We ran PBEsol ΔSCF on r2SCAN+rVV10 geometries on a C atom (in C6H18N3O3Sn; bonded to 2 H, N and O) of the adsorbed product of the step O-Sn(NMe2)3* + O3 → O-Sn(NMe2)2(NMeCH2-OOOH)* (earlier: Sn(NMe2)4 binds at O-H and loses NMe2 as HNMe2) on (101) face of alpha-cristobalite SiO$_{2}$ carrying 4.9 hydroxyls per square nanometre as single silanols (θ = 0.61 nm⁻²) (remark: its lab check passed, but had no case like this; the product may have lower forms) and found that its C 1s XPS peak position on a binding-energy scale zeroed at the adsorbate-free surface's vacuum level and calibrated with one measured line is 293.03 eV.